Computed values

formula, case, theory, longest Cl-Si bond length within the adsorbate [Å], Si-H bond length within the adsorbate [Å]
SiHCl3 adsorbed on Ru/Si-terminated CsCl-type RuSi(110) precovered with 6.2 CO per nm², 0.97 nm² cell, rev-vdW-DF2, 2.05, 1.48